When Hf1 O9 Pb3 Ti2 (space group #35) is calculated with DFT-HSE06, the calculated band gap is 3.35 eV. We ran DFT-PBE on C1 Hf1 N1 Zr1 (space group #11) and found that its calculated band gap is 0.00 eV.